Simulation summary

| Crystal | Space group | Functional | Result |
|---|---|---|---|
| GaScAg2S4 | I-4 | DFT-r2SCAN | gap slope with pressure 2.7 meV/GPa; theoretical gap slope with log volume -0.17 eV; theoretical least direct gap slope with log volume -1.82 eV; hydrostatic bulk modulus 63.8 GPa |
| TlS2Cl4 | P1 | r2SCAN+rVV10 | nearest neighbours (S–S) 1.92 Å; nearest neighbours (S–Cl) 2.06 Å; nearest neighbours (Tl–Cl) 2.45 Å |
| Cu5Pd2Mn | Pbam | DFT-r2SCAN | states at the Fermi level per eV per atom of its element (Mn 3d) 0.20; states at the Fermi level per eV per atom of its element (Pd 4d) 0.13; states at the Fermi level per eV per atom of its element (Cu 3d) 0.086 |
| YPm2Tl3Se6 | C2/m | r2SCAN+rVV10 | hole mass (normal to the ab plane) 0.18 m_e; hole mass (along a) 0.41 m_e; hole mass (along b) 0.41 m_e |
| Al5Ga4 | Cmmm | DFT-r2SCAN | nearest neighbours (Ga–Al) 2.74 Å; nearest neighbours (Al–Al) 2.80 Å |
| Ta10NiBa4O30 | C2 | r2SCAN+U | sizes of spin moments (with spin-orbit coupling, Ni) 1.71 μB; net spin moment (with spin-orbit coupling) 2.00 μB per formula unit |
| Ir2NiCo | I-4m2 | DFT-r2SCAN | volume 12.5 Å³/atom |
| Pt2Ge3 | P2_1/m | DFT-r2SCAN | interband ε2 (3 eV) 15; interband ε2 (5 eV) 9.2 |
| Hf6N | P-31c | DFT-r2SCAN | interband ε2 (3 eV) 16; interband ε2 (5 eV) 6.0 |
| Ca5La | P-62m | DFT-r2SCAN | mean Bader basin volume (Ca) 29.9 Å³; mean Bader basin volume (La) 103.0 Å³ |
| MnHf6Sb2 | P-62m | DFT-r2SCAN | nearest neighbours (Hf–Mn) 2.62 Å; nearest neighbours (Hf–Sb) 2.97 Å |
| Fe2MgO4 | Fd-3m | r2SCAN+U | Curie Weiss temperature 22 K |